Calculations on Sr2ZrIrO6 (strontium zirconium iridium oxide) (P4/mmm, no. 123) with SevenNet-0 (machine-learned potential) yield a C44 of 45.58 GPa.
With PET-MAD-S 1.6 (machine-learned potential), we obtain for Ta<sub>2</sub>Nb<sub>3</sub>VN<sub>6</sub> (P3m1) a C44 of 211.1 GPa, a polycrystalline Poisson's ratio ν (Hill average) of 0.200, a polycrystalline longitudinal sound velocity of 7.540 km/s, a v<sub>t</sub> (polycrystal) of 4.618 km/s and a Debye temperature from elastic constants of 693.2 K.
Calculations on PbSi<sub>4</sub>C<sub>5</sub> (I-4) with PET-OMat-S (machine-learned potential) yield a C44 of 188.6 GPa, a polycrystalline Poisson's ratio ν (Hill average) of 0.183, a polycrystalline longitudinal sound velocity of 8.307 km/s, a v<sub>t</sub> (polycrystal) of 5.175 km/s and a Debye temperature from elastic constants of 746.8 K.
With MACE-MPA-0 (machine-learned potential), we obtain for CoIrSi<sub>4</sub> (P4/mmm) a C44 of 62.74 GPa.